Calculated properties

| compound | space group | system | theory | result |
|---|---|---|---|---|
| TaNbW2Mo8 | No. 2 | +2.4% biaxial strain in the (100) plane, other dimensions held | HSE | theoretical VBM–CBM gap 0.00 eV |
| MnPb4 | No. 229 | - | GGA-PBEsol | C44 12.53 GPa; highest spin magnetic moment among all atomic sites 3.630 μ_B; ν_VRH 0.337; isotropic aggregate VP 2.597 km s⁻¹; transverse elastic wave velocity in the polycrystal 1.289 km s⁻¹; Debye temperature derived from elastic moduli 141.1 K |